We ran r2SCAN on Ru substituting for Mg in MgB4 in Pnma (1 in 8) and found that its unit-cell edge length a is 5.446 Å, its lattice constant b is 4.377 Å, its cell parameter along the c axis is 7.457 Å, its average nearest-neighbor distance at the 5-coordinate dopant site is 2.308 Å and its change in cell volume per atom is 0.077 %.

When a W-for-Zr substitution ($\mathrm{W_{Zr}}$) in tetragonal ordered Hf$_{0.5}$Zr$_{0.5}$Ir$_3$ in P4/mmm, no. 123 (1/4 substitution) is calculated with r2SCAN, the unit-cell edge length a is 5.565 Å, the cell parameter along the c axis is 3.943 Å, the average nearest-neighbor distance at the 12-coordinate dopant site is 2.731 Å and the change in cell volume per atom is -0.850 %.